DFT results

| crystal | symmetry | case | functional | remark | result |
|---|---|---|---|---|---|
| ZnInGaO4 | R3m | Pt on Ga's site, ordered model, charge -1, Pt relaxed off the site, no free-carrier scattering, 1e20 defects/cm³, averaged over directions | HSE06 (partly with r2SCAN force constants) + T-matrix and Boltzmann transport | the same calculation in r2SCAN missed its lab check on dopants that give free carriers; the defect's scattering is probably a little low; the real, disordered material conducts heat much less well; probably a little high, from the phonon mesh | lattice thermal conductivity reduction at 300 K 28 %; extra thermal resistivity at T = 300 K 16 m K/kW |
| beta-silicon nitride | - | (H_i + V_N) complex, on N bonded to 3 Si at 1.74 Å on average, magnetization 0 μB per cell at charge -2 and 1 μB per cell at charge -3 | HISS | such values missed their lab check | vertical optical transition energy for electron ionization at q = -3 1.51 eV; Eem for hole capture at q = -3 (vertical, if radiative) 5.12 eV |
| a-InZnO (In:Zn = 1:5) | - | Zn atom (bonded to 4 O and 1 H; to 4 O without the defect; 2.11 Å from the defect) at interstitial H (charge -1; as H on metal; nearest metals Zn at 1.7 Å, Zn at 1.7 Å, Zn at 2.1 Å, Zn at 2.6 Å and In at 3.1 Å) | LAK on r2SCAN geometries | such values missed their lab check; a learned potential made the glass; usually not the lowest form at this charge | nuclear quadrupole coupling constant C_Q of ⁶⁷Zn 22.4 MHz |
| metathesis reaction MoO2Cl2 + BBr3 → MoO2BrCl + BBr2Cl in the gas phase | - | - | r2SCAN-D4//ωB97X-D3(BJ) | not checked against measurements | H(products) − H(reactants) at 298 K -15.2 kJ mol⁻¹ |